Task: estimate the r2SCAN-D4/SMD//B3LYP-D4 result for Ti–N bond cleavage in TiF₃-NHTi(OH)₃ (a cluster model of an oxidized titanium nitride surface) by H₃PO₄ in aqueous solution (3 extra explicit H2O, [etchant] = 1 M, incoming ligand coordinates to the metal first) (remark: this method missed its lab check; the change with temperature is unreliable; rough, as its top isn't a saddle; the metal has fewer neighbors than in many solids, so may react far more easily than its film; the metal may hold too few waters; ωB97M-V's barriers on metals are below measured ones; forms with a further bridge, which can be much lower, were left out).
Answer: base-10 logarithm of the per-bond Eyring rate in s⁻¹ at 80 °C and an etchant concentration of 1 mol L⁻¹ 8.5 and base-10 logarithm of the per-bond Eyring rate in s⁻¹ at 160 °C and an etchant concentration of 1 mol L⁻¹ 9.7

Task: estimate the ωB97M-V/C-PCM//B3LYP-D4 result for Si(CH₃)(OH)₂–CH₃ + OH⁻(aq) (Si–C cleavage, low-k SiCOH cluster model) (3 added explicit waters, c(etchant) = 1 mol/L, along the associative path) (remark: this method missed its lab check; the change with temperature is unreliable; B3LYP-D4 and ωB97M-V disagree, so the saddle may be misplaced).
Answer: base-10 logarithm of the per-bond Eyring rate in s⁻¹ at 80 °C and an etchant concentration of 1 mol L⁻¹ -7.1

Task: estimate the ωB97M-V/C-PCM//B3LYP-D4 result for HF₂⁻-induced Si–Si cleavage of SiF₃-SiH(SiH₃)₂ in water (cluster model for Si) (3 added explicit waters, c(etchant) = 1 mol/L, along the associative path) (remark: this method missed its lab check; the change with temperature is unreliable).
Answer: base-10 logarithm of the per-bond Eyring rate in s⁻¹ at 80 °C and an etchant concentration of 1 mol L⁻¹ 4.8

Q: What does r2SCAN-D4/SMD//B3LYP-D4 give for aqueous silicon–hydrogen bond oxidation in the SiH(SiH₃)₂–H cluster model of Si with HO₂⁻ as the oxidant (with 2 extra water molecules treated explicitly, 1 mol L⁻¹ etchant, oxidation via a multistep mechanism) (remark: this method missed its lab check; the change with temperature is unreliable)?
A: The base-10 logarithm of the per-bond Eyring rate in s⁻¹ at 80 °C and an etchant concentration of 1 mol L⁻¹ is 5.6.

Task: estimate the LC-ωPBE-D3(BJ)/SMD//B3LYP-D4 result for the Si-Si oxidation step for Si in NH₃/H₂O₂/H2O solution (cluster model: Si(SiH₃)₃-SiH₃) (+3 explicit H2O, [preassociated etchant] = 1 M, stepwise oxidation) (remark: this method missed its lab check; the change with temperature is unreliable).
Answer: log10(k_Eyring/s⁻¹) per bond at 80 °C with 1 mol/L pre-associated etchant -3.3

Q: What does ωB97M-V/C-PCM//B3LYP-D4 give for the NbO(OH)₂-NHNbO(OH)₂ + H₃O⁺ acid hydrolysis reaction (aq, Nb–N cleavage, cluster model of oxidized Nb nitride surface) (hydrolysis reaction, 3 additional explicit waters, etchant concentration 1 mol/L) (remark: this method missed its lab check; the change with temperature is unreliable; the metal has fewer neighbors than in many solids, so may react far more easily than its film; the metal may hold too few waters; ωB97M-V's barriers on metals are below measured ones; forms with a further bridge, which can be much lower, were left out)?
A: The base-10 logarithm of the per-bond Eyring rate in s⁻¹ at 80 °C and an etchant concentration of 1 mol L⁻¹ is 9.7 and the base-10 logarithm of the per-bond Eyring rate in s⁻¹ at 160 °C and an etchant concentration of 1 mol L⁻¹ is 10.5.

Task: estimate the ωB97M-V/C-PCM//B3LYP-D4 result for Si-O bond breaking in SiH(CH₃)₂-OSiH₃ by water attack aided by H₃PO₄ in water, as a cluster model of a silylated oxide or low-k film (3 added explicit waters, c(etchant) = 1 mol/L, along the associative path) (remark: this method missed its lab check; the change with temperature is unreliable).
Answer: base-10 logarithm of the per-bond Eyring rate in s⁻¹ at 80 °C and an etchant concentration of 1 mol L⁻¹ -4.5 and base-10 logarithm of the per-bond Eyring rate in s⁻¹ at 160 °C and an etchant concentration of 1 mol L⁻¹ -3.1

Q: What does r2SCAN-D4/SMD//B3LYP-D4 give for HF₂⁻-mediated Ta–O bond scission in the Ta₂O₅ model cluster TaO(OH)₂-OTaO(OH)₂ in water (1 extra explicit water, etchant concentration 1 mol dm⁻³, route on which the metal binds the new group first) (remark: this method missed its lab check; the change with temperature is unreliable; the metal has fewer neighbors than in many solids, so may react far more easily than its film; the metal may hold too few waters; with so few waters the barrier may be far off; ωB97M-V's barriers on metals are below measured ones; forms with a further bridge, which can be much lower, were left out)?
A: The base-10 logarithm of the per-bond Eyring rate in s⁻¹ at 80 °C and an etchant concentration of 1 mol L⁻¹ is 4.2.

Task: estimate the DLPNO-CCSD(T)/CBS//B3LYP-D4 plus ωB97M-V/SMD solvation result for OH⁻-induced Si–Si cleavage of Si(SiH₃)F₂-SiH₃ in water (cluster model for Si) (4 added explicit waters, c(etchant) = 1 mol/L, along the associative path) (remark: this method missed its lab check; the change with temperature is unreliable).
Answer: base-10 logarithm of the per-bond Eyring rate in s⁻¹ at 80 °C and an etchant concentration of 1 mol L⁻¹ 6.7

Q: What does ωB97M-V/C-PCM//B3LYP-D4 give for the aqueous cleavage of the Si-N bond of Si(NHSiH3)2F-NHSiH3 (a cluster model of silicon nitride) by acid hydrolysis with H3O⁺ (3 further explicit waters, etchant at 1 mol/L, associative path) (remark: this method missed its lab check; ωB97M-V's Si-N barriers are far below those from measured etch rates)?
A: The base-10 logarithm of the per-bond Eyring rate in s⁻¹ at 25 °C and an etchant concentration of 1 mol L⁻¹ is 5.1.

Q: What does LC-ωPBE-D3(BJ)/SMD//B3LYP-D4 give for the cluster-model (Si10, H-capped, (100)-like) edge Si(OH)F-Si bond under oxidation by H₂O₂ with HCl in aqueous solution (+3 explicit H2O, [preassociated etchant] = 1 M, stepwise oxidation) (remark: this method missed its lab check; the change with temperature is unreliable)?
A: The log10(k_Eyring/s⁻¹) per bond at 80 °C with 1 mol/L pre-associated etchant is -1.4.

Q: What does PBE0-D3(BJ)/SMD//B3LYP-D4 give for the aqueous cleavage of the Si-O bond of SiF-O at a corner of the prism Si6O9, on the edge between its two triangles, whose other corners bear H (a cluster model of SiO2) by water (helped by H3PO4) (3 added explicit waters, c(etchant) = 1 mol/L, along the associative path) (remark: this method missed its lab check; the change with temperature is unreliable)?
A: The base-10 logarithm of the per-bond Eyring rate in s⁻¹ at 80 °C and an etchant concentration of 1 mol L⁻¹ is 1.7 and the base-10 logarithm of the per-bond Eyring rate in s⁻¹ at 160 °C and an etchant concentration of 1 mol L⁻¹ is 1.8.

Q: What does ωB97M-V/C-PCM//B3LYP-D4 give for the aqueous NH₃-assisted hydrolysis of the Si-O bond of Si(OH)₂-O in the ring Si(OH)₂O(SiH₂O)₄ (a cluster model of SiO₂) (3 added explicit waters, c(etchant) = 1 mol/L, along the associative path) (remark: this method missed its lab check; the change with temperature is unreliable)?
A: The base-10 logarithm of the per-bond Eyring rate in s⁻¹ at 80 °C and an etchant concentration of 1 mol L⁻¹ is 2.2.

Q: What does LC-ωPBE-D3(BJ)/SMD//B3LYP-D4 give for aqueous-phase scission of the Si-N linkage of the cluster Si(NHSiH₃)₂(OH)-NHSiH₃ (model for Si3N4) by HO₂⁻, keeping the anion's O-O bond unbroken (3 added explicit waters, c(etchant) = 1 mol/L, along the associative path) (remark: this method missed its lab check; the change with temperature is unreliable; ωB97M-V's Si-N barriers are far below those from measured etch rates)?
A: The base-10 logarithm of the per-bond Eyring rate in s⁻¹ at 80 °C and an etchant concentration of 1 mol L⁻¹ is 4.0.

Task: estimate the PBE0-D3(BJ)/SMD//B3LYP-D4 result for the aqueous oxidation of the Ge-Si bond of Ge(OH)-Si at a corner of a ten-atom cage cut from silicon and capped with H, as on a (111) face, with Si elsewhere (a cluster model of SiGe) by peracetic acid (with 3 extra water molecules treated explicitly, 1 mol L⁻¹ etchant, oxidation via a multistep mechanism) (remark: this method missed its lab check; the change with temperature is unreliable; ωB97M-V's barriers for Ge and SiGe are far above those from measured etch rates).
Answer: base-10 logarithm of the per-bond Eyring rate in s⁻¹ at 80 °C and an etchant concentration of 1 mol L⁻¹ 0.1

Task: estimate the PBE0-D3(BJ)/SMD//B3LYP-D4 result for the aqueous etch step in which water breaks the Si-H bond of Si(SiH₃)₂F-H (cluster model for silicon) with the aid of NH₃ (3 added explicit waters, c(etchant) = 1 mol/L, along the associative path) (remark: this method missed its lab check; the change with temperature is unreliable).
Answer: base-10 logarithm of the per-bond Eyring rate in s⁻¹ at 80 °C and an etchant concentration of 1 mol L⁻¹ 4.9

Task: estimate the r2SCAN-D4/SMD//B3LYP-D4 result for Si-H bond cleavage in SiH(SiH₃)F-H (Si cluster model) by aqueous F⁻ (3 added explicit waters, c(etchant) = 1 mol/L, along the associative path) (remark: this method missed its lab check; the change with temperature is unreliable).
Answer: base-10 logarithm of the per-bond Eyring rate in s⁻¹ at 80 °C and an etchant concentration of 1 mol L⁻¹ 1.0

Task: estimate the r2SCAN-D4/SMD//B3LYP-D4 result for the aqueous oxidation of the Si-Si bond of SiH3-SiH3 (a cluster model of silicon) by HO2⁻ (4 further explicit waters, etchant at 1 mol/L, multistep oxidation) (remark: this method missed its lab check; the change with temperature is unreliable).
Answer: base-10 logarithm of the per-bond Eyring rate in s⁻¹ at 80 °C and an etchant concentration of 1 mol L⁻¹ 6.8

Task: estimate the r2SCAN-D4/SMD//B3LYP-D4 result for the aqueous Ti(OH)₃-OTi(OH)₃ + HF + H₃O⁺ reaction (Ti–O cleavage, TiO₂ cluster model) (3 additional explicit water molecules, 1 M preassociated etchant, incoming ligand binds to the metal first) (remark: this method missed its lab check; the change with temperature is unreliable; rough, as its top isn't a saddle; the metal has fewer neighbors than in many solids, so may react far more easily than its film; the metal may hold too few waters; ωB97M-V's barriers on metals are below measured ones; forms with a further bridge, which can be much lower, were left out).
Answer: log10(k_Eyring/s⁻¹) per bond at 80 °C with 1 mol/L pre-associated etchant 3.1

Q: What does r2SCAN-D4/SMD//B3LYP-D4 give for the aqueous cleavage of the Ge-Ge bond of GeH3-GeH3 (a cluster model of germanium) by NH2O⁻ (1 M etchant, +3 explicit H2O, direct reaction, no adduct formed) (remark: this method missed its lab check; the change with temperature is unreliable; ωB97M-V's barriers for Ge and SiGe are far above those from measured etch rates)?
A: The base-10 logarithm of the per-bond Eyring rate in s⁻¹ at 80 °C and an etchant concentration of 1 mol L⁻¹ is -4.3.

Q: What does PBE0-D3(BJ)/SMD//B3LYP-D4 give for the aqueous cleavage of the Ti-N bond of Ti(OH)3-NHTi(OH)3 (a cluster model of the oxidised surface of a nitride of Ti) by water (helped by NH3) (hydrolysis reaction, 3 additional explicit waters, etchant concentration 1 mol/L) (remark: this method missed its lab check; the change with temperature is unreliable; the metal has fewer neighbors than in many solids, so may react far more easily than its film; the metal may hold too few waters; ωB97M-V's barriers on metals are below measured ones; forms with a further bridge, which can be much lower, were left out)?
A: The base-10 logarithm of the per-bond Eyring rate in s⁻¹ at 80 °C and an etchant concentration of 1 mol L⁻¹ is 9.8.

Task: estimate the ωB97M-V/C-PCM//B3LYP-D4 result for Si(OH)₃–CH₃ + OH⁻(aq) (Si–C cleavage, low-k SiCOH cluster model) (2 added explicit waters, c(etchant) = 1 mol/L, along the associative path) (remark: this method missed its lab check; the change with temperature is unreliable; B3LYP-D4 and ωB97M-V disagree, so the saddle may be misplaced).
Answer: base-10 logarithm of the per-bond Eyring rate in s⁻¹ at 80 °C and an etchant concentration of 1 mol L⁻¹ -4.4

Q: What does r2SCAN-D4/SMD//B3LYP-D4 give for Si–C scission (cluster: Si(OH)₂F-CH₃, model for: low-k SiCOH, etchant: aq. HF with H₃O⁺) (3 extra explicit H2O, [preassociated etchant] = 1 M, associative mechanism) (remark: this method missed its lab check; the change with temperature is unreliable)?
A: The log10(k_Eyring/s⁻¹) per bond at 80 °C with 1 mol/L pre-associated etchant is -8.9.

Q: What does ωB97M-V/C-PCM//B3LYP-D4 give for acidic Si–O hydrolysis (cluster: Si(GeH₃)₃-OH, model for: SiGe, etchant: aq. H₃O⁺) (3 added explicit waters, c(etchant) = 1 mol/L, along the associative path) (remark: this method missed its lab check; the change with temperature is unreliable; probably too high, as the hydronium must stay beside the bond)?
A: The base-10 logarithm of the per-bond Eyring rate in s⁻¹ at 80 °C and an etchant concentration of 1 mol L⁻¹ is 0.5 and the base-10 logarithm of the per-bond Eyring rate in s⁻¹ at 160 °C and an etchant concentration of 1 mol L⁻¹ is 1.0.

Q: What does ωB97M-V/C-PCM//B3LYP-D4 give for the aqueous oxidation of the Si-Si bond of Si(OH)3-SiH2PH2 (a cluster model of phosphorus-doped silicon) by HO2⁻ (3 further explicit waters, etchant at 1 mol/L, multistep oxidation) (remark: this method missed its lab check; the change with temperature is unreliable)?
A: The base-10 logarithm of the per-bond Eyring rate in s⁻¹ at 80 °C and an etchant concentration of 1 mol L⁻¹ is 7.6.

Task: estimate the r2SCAN-D4/SMD//B3LYP-D4 result for the wet acid-etch step hydrolysing the Ti-O bond of Ti(OH)₃-OSi(OH)₃, a cluster model of Ti silicate, with H₃O⁺ in water (hydrolysis reaction, 3 additional explicit waters, etchant concentration 1 mol/L) (remark: this method missed its lab check; the change with temperature is unreliable; the metal has fewer neighbors than in many solids, so may react far more easily than its film; the metal may hold too few waters; ωB97M-V's barriers on metals are below measured ones; forms with a further bridge, which can be much lower, were left out).
Answer: base-10 logarithm of the per-bond Eyring rate in s⁻¹ at 80 °C and an etchant concentration of 1 mol L⁻¹ 6.4 and base-10 logarithm of the per-bond Eyring rate in s⁻¹ at 160 °C and an etchant concentration of 1 mol L⁻¹ 5.5

Task: estimate the r2SCAN-D4/SMD//B3LYP-D4 result for Ti-O bond breaking by HF(aq) in TiO₂ modeled as a Ti(OH)₂F-OTi(OH)₃ cluster (3 extra explicit H2O, [etchant] = 1 M, incoming ligand coordinates to the metal first) (remark: this method missed its lab check; the change with temperature is unreliable; the metal has fewer neighbors than in many solids, so may react far more easily than its film; the metal may hold too few waters; ωB97M-V's barriers on metals are below measured ones; forms with a further bridge, which can be much lower, were left out).
Answer: base-10 logarithm of the per-bond Eyring rate in s⁻¹ at 80 °C and an etchant concentration of 1 mol L⁻¹ 4.2

Q: What does r2SCAN-D4/SMD//B3LYP-D4 give for the aqueous-phase attack of the H₂PO₄⁻ ion that cleaves the Si–N bond of Si(NH₂)(OH)₂-N(SiH₃)₂ (a cluster representing silicon nitride) (3 added explicit waters, c(etchant) = 1 mol/L, along the associative path) (remark: this method missed its lab check; the change with temperature is unreliable; probably overstates the barrier, as another protonated group would leave first; ωB97M-V's Si-N barriers are far below those from measured etch rates)?
A: The base-10 logarithm of the per-bond Eyring rate in s⁻¹ at 80 °C and an etchant concentration of 1 mol L⁻¹ is 7.7 and the base-10 logarithm of the per-bond Eyring rate in s⁻¹ at 160 °C and an etchant concentration of 1 mol L⁻¹ is 7.6.

Q: What does ωB97M-V/C-PCM//B3LYP-D4 give for the aqueous cleavage of the Si-O bond of Si(NH2)(OH)2-OSiH3 (a cluster model of silicon oxynitride) by HO2⁻ (keeping its O-O bond) (3 added explicit waters, c(etchant) = 1 mol/L, along the associative path) (remark: this method missed its lab check; the change with temperature is unreliable)?
A: The base-10 logarithm of the per-bond Eyring rate in s⁻¹ at 80 °C and an etchant concentration of 1 mol L⁻¹ is 5.5.

Q: What does DLPNO-CCSD(T)/CBS//B3LYP-D4 plus ωB97M-V/SMD solvation give for Si–Si bond oxidation in Si(SiH₃)F₂-SiH₃ (Si cluster model) by aqueous HO₂⁻ (with 2 extra water molecules treated explicitly, 1 mol L⁻¹ etchant, oxidation via a multistep mechanism) (remark: this method missed its lab check; the change with temperature is unreliable)?
A: The base-10 logarithm of the per-bond Eyring rate in s⁻¹ at 80 °C and an etchant concentration of 1 mol L⁻¹ is 7.3.

Task: estimate the r2SCAN-D4/SMD//B3LYP-D4 result for Si–Si scission by OH⁻(aq) at SiH-Si in a Si(111) cluster model (corner site, H-terminated Si10 cage) (3 added explicit waters, c(etchant) = 1 mol/L, along the associative path) (remark: this method missed its lab check; the change with temperature is unreliable).
Answer: base-10 logarithm of the per-bond Eyring rate in s⁻¹ at 80 °C and an etchant concentration of 1 mol L⁻¹ 3.0

Q: What does r2SCAN-D4/SMD//B3LYP-D4 give for the aqueous cleavage of the Sn-O bond of Sn(OH)3-OZn(OH)(H2O)2 (a cluster model of an oxide of In, Ga, Zn or Sn, such as IGZO or ITO) by acid hydrolysis with H3O⁺ (hydrolysis reaction, 3 additional explicit waters, etchant concentration 1 mol/L) (remark: this method missed its lab check; the change with temperature is unreliable; the metal has fewer neighbors than in many solids, so may react far more easily than its film; the metal may hold too few waters; ωB97M-V's barriers on metals are below measured ones; forms with a further bridge, which can be much lower, were left out)?
A: The base-10 logarithm of the per-bond Eyring rate in s⁻¹ at 80 °C and an etchant concentration of 1 mol L⁻¹ is 6.3 and the base-10 logarithm of the per-bond Eyring rate in s⁻¹ at 160 °C and an etchant concentration of 1 mol L⁻¹ is 7.3.